DFT results

1. Cu3HgZn2GaSiTe8 (space group P2): phonons at Γ and the response to a field (r2SCAN) static permittivity, as AMSET was given it 13.9, polar phonon's effective energy 16 meV
2. Cu₆TaNbTe₈ (copper tantalum niobium telluride) (space group No. 216), temperature: 900, bands: hse06, carriers: electrons, doping: 19: phonons at Γ and the response to a field (r2SCAN) static permittivity, as AMSET was given it 9.0, polar phonon's effective energy 17 meV
3. Cd₂SbAs (space group No. 14), temperature: 600, bands: hse06, carriers: holes, doping: 19: phonons at Γ and the response to a field (r2SCAN+rVV10) static permittivity, as AMSET was given it 30.0, polar phonon's effective energy 10 meV
4. SrPt4As6 (space group R-3), temperature: 600, bands: hse06, carriers: electrons, doping: 19: phonons at Γ and the response to a field (r2SCAN) static permittivity, as AMSET was given it 23.5, polar phonon's effective energy 18 meV
5. Hg₂Se₅ (mercury selenide) (space group No. 5), temperature: 600, bands: hse06, carriers: electrons, doping: 19: phonons at Γ and the response to a field (r2SCAN+rVV10) static permittivity, as AMSET was given it 15.5, polar phonon's effective energy 11 meV
6. lead monotelluride (space group No. 194), temperature: 300, bands: hse06, carriers: holes, doping: 19: phonons at Γ and the response to a field (r2SCAN+rVV10) static permittivity, as AMSET was given it 189.0, polar phonon's effective energy 15 meV
7. Be₂GeSiN₄ (space group No. 82), temperature: 300, bands: hse06, carriers: holes, doping: 19: phonons at Γ and the response to a field (r2SCAN) static permittivity, as AMSET was given it 8.7, polar phonon's effective energy 108 meV
8. Sc₅Pt₂Au₃Sn₃Bi₂ (space group No. 44), temperature: 300, bands: hse06, carriers: holes, doping: 19: phonons at Γ and the response to a field (r2SCAN) static permittivity, as AMSET was given it 22.8, polar phonon's effective energy 22 meV
9. Si₂TeS (space group No. 9), temperature: 900, bands: hse06, carriers: holes, doping: 19: phonons at Γ and the response to a field (r2SCAN+rVV10) static permittivity, as AMSET was given it 10.7, polar phonon's effective energy 16 meV
10. Ba2ZnN2 (space group I4/mmm), temperature: 600, bands: hse06, carriers: electrons, doping: 19: phonons at Γ and the response to a field (r2SCAN) static permittivity, as AMSET was given it 28.6, polar phonon's effective energy 36 meV
11. InGa₁₂AlN₁₄ (indium gallium aluminum nitride) (space group No. 26): phonons at Γ and the response to a field (r2SCAN) static permittivity, as AMSET was given it 10.0, polar phonon's effective energy 89 meV
12. CdZnSb₄ (cadmium zinc antimonide) (space group No. 14): phonons at Γ and the response to a field (r2SCAN+rVV10) static permittivity, as AMSET was given it 14.6, polar phonon's effective energy 14 meV
13. MgAs2P2 (space group P41212), temperature: 900, bands: hse06, carriers: electrons, doping: 19: phonons at Γ and the response to a field (r2SCAN+rVV10) static permittivity, as AMSET was given it 12.6, polar phonon's effective energy 32 meV
14. KMgBi intermetallic (space group No. 129), temperature: 900, bands: hse06, carriers: holes, doping: 19: phonons at Γ and the response to a field (r2SCAN+rVV10) static permittivity, as AMSET was given it 12.3, polar phonon's effective energy 19 meV
15. ScAlCO (space group No. 166), temperature: 300, bands: hse06, carriers: holes, doping: 19: phonons at Γ and the response to a field (r2SCAN) static permittivity, as AMSET was given it 21.8, polar phonon's effective energy 71 meV
16. BiInSe (space group Pnma), temperature: 600, bands: hse06, carriers: electrons, doping: 19: phonons at Γ and the response to a field (r2SCAN+rVV10) static permittivity, as AMSET was given it 16.8, polar phonon's effective energy 21 meV
17. YPtSb (space group F-43m), temperature: 900, bands: hse06, carriers: holes, doping: 19: phonons at Γ and the response to a field (r2SCAN) static permittivity, as AMSET was given it 19.3, polar phonon's effective energy 19 meV
18. Zn₂AuInTe₄ (zinc gold indium telluride) (space group No. 7), temperature: 300, bands: hse06, carriers: electrons, doping: 19: phonons at Γ and the response to a field (r2SCAN+rVV10) static permittivity, as AMSET was given it 12.2, polar phonon's effective energy 20 meV
19. Au₂SbAsTe₂ (space group No. 9), temperature: 600, bands: hse06, carriers: holes, doping: 19: phonons at Γ and the response to a field (r2SCAN+rVV10) static permittivity, as AMSET was given it 36.1, polar phonon's effective energy 14 meV
20. BaLa₂ZnTe₅ (barium lanthanum zinc telluride) (space group No. 140), temperature: 900, bands: hse06, carriers: electrons, doping: 19: phonons at Γ and the response to a field (r2SCAN) static permittivity, as AMSET was given it 25.1, polar phonon's effective energy 15 meV
21. AgCuO₂ (silver copper oxide) (space group No. 88), temperature: 600, bands: hse06, carriers: holes, doping: 19: phonons at Γ and the response to a field (r2SCAN+U) static permittivity, as AMSET was given it 29.5, polar phonon's effective energy 26 meV
22. AgZnAuSiTe₄ (space group No. 82), temperature: 600, bands: hse06, carriers: holes, doping: 19: phonons at Γ and the response to a field (r2SCAN) static permittivity, as AMSET was given it 15.0, polar phonon's effective energy 11 meV
23. InGaTe₅ (indium gallium telluride) (space group No. 82), temperature: 600, bands: hse06, carriers: electrons, doping: 19: phonons at Γ and the response to a field (r2SCAN+rVV10) static permittivity, as AMSET was given it 22.3, polar phonon's effective energy 18 meV
24. LiMoO₂ (lithium molybdenum oxide) (space group No. 2): phonons at Γ and the response to a field (r2SCAN) static permittivity, as AMSET was given it 19.9, polar phonon's effective energy 62 meV